1. orthorhombic AlLuO₈Ta₂ in Imm2, #44: PBEsol atomic volume 11.5 Å³ per atom
2. triclinic AgCuSSiTe₃Zn in P1, #1: MACE-MPA-0 (machine-learned potential) atomic volume 26.7 Å³ per atom